PBEsol on HSE06 geometries predicts that a Sc-for-Hf substitution (ScHf) in HfO2 in Pca21, No. 29 (charge 0, spin 1/2, about C1 symmetry, nucleus: O with 3 Hf at 2.10 to 2.19 Å and 1 Sc at 2.31 Å, 2.77 Å from the atom with the most spin) (remark: a lower, rearranged state exists; the electron may be partly the host's own) has an isotropic ¹⁷O hyperfine coupling a of -0.94 MHz, an axial ¹⁷O hyperfine coupling b (A∥ = a + 2b) of -3.72 MHz, a quadrupole coupling eQVzz/h of ¹⁷O of -1.43 MHz and a net spin on the atom (in its Voronoi cell) of 0.022 electrons.